| Compound | Space group | Functional | Average V-site bond length (7 nearest neighbors) [angstrom] |
|---|---|---|---|
| monoclinic NiV2Se6 | No. 12 | r²SCAN+rVV10 | 2.519 |